First-principles data

[HSEsol] tetragonal PtAl5 in I4/mcm: electronic DOS in a window of about ±0.4 eV centered on the Fermi energy = 0.192 states/eV per atom
[r²SCAN] monoclinic NaFeS2 in C2/m (remark: not the ground state; doubtful): electronic DOS in a window of about ±0.4 eV centered on the Fermi energy = 0.608 states/eV per atom, highest phonon frequency at q = 0 for the cell used in the calculation = 469.6 cm^-1
[HSE06] cubic CdPtIn in F-43m: electronic DOS in a window of about ±0.4 eV centered on the Fermi energy = 0.367 states/eV per atom, highest phonon frequency at q = 0 for the cell used in the calculation = 155.6 cm^-1
[GGA-PBEsol] hexagonal TiNb2AlC2 in P6_3/mmc: electronic DOS in a window of about ±0.4 eV centered on the Fermi energy = 0.303 states/eV per atom, Voigt–Reuss–Hill shear modulus = 134.3 GPa, polycrystalline Young's modulus (Hill) = 329.8 GPa, single-crystal elastic constant C11 = 368.7 GPa, single-crystal elastic constant C12 = 108.4 GPa, single-crystal elastic constant C13 = 130.9 GPa